| compound | space group | method | result |
|---|---|---|---|
| Cu15Nb2V3Se20 | P-42m | r2SCAN | ab-plane hole mass 0.67 mₑ; hole effective mass along the c axis 2.9 mₑ |
| Ba3NpN4 | Pmn21 | r2SCAN | hole effective mass along a 0.42 mₑ; hole effective mass along the c axis 1.8 mₑ; b-axis hole mass m$_{h}$,b 2.2 mₑ |
| Gd$_{3}$NSe$_{3}$ | Pnma, orthorhombic | r2SCAN | hole effective mass along the c axis 0.74 mₑ; b-axis hole mass m$_{h}$,b 1.7 mₑ; hole effective mass along a 1.8 mₑ |
| Cs$_{4}$GeCl$_{6}$ | R$\bar{3}$c, rhombohedral | r2SCAN+rVV10 | ab-plane hole mass 6.7 mₑ; hole effective mass along the c axis 20 mₑ |
| ordered RbYTe$_{1.5}$S$_{0.5}$ | P3m1, trigonal | r2SCAN+rVV10 | ab-plane hole mass 0.40 mₑ |
| SrInF5 | C2/c | r2SCAN | hole mass 7° off the bc-plane normal 5.7 mₑ; b-axis hole mass m$_{h}$,b 14 mₑ; hole effective mass at 7° from the c axis 47 mₑ |
| BaIn$_{2}$ZrF$_{8}$ | P2/m, monoclinic | r2SCAN | b-axis hole mass m$_{h}$,b 0.93 mₑ; hole mass 10° off the bc-plane normal 1.6 mₑ; hole effective mass at 10° from the c axis 6.0 mₑ |
| RbLiBeBr$_{4}$ | P2$_{1}$/m, monoclinic | r2SCAN+rVV10 | b-axis hole mass m$_{h}$,b 0.51 mₑ; hole effective mass along a 6.7 mₑ |